Compound & System & Functional & Remark & Shift of the vacuum level by the adsorbate (relative to the adsorbate-free surface) [eV] \\
\hline
F-terminated m-HfO2(-111) (18.3 F nm⁻²) & intact adsorbed AlMe2Cl, areal coverage of 0.76 per square nanometer & r2SCAN on r2SCAN+rVV10 geometries & the surface is metastable, as it has a lower form; a bond of the surface opens & -0.01 \\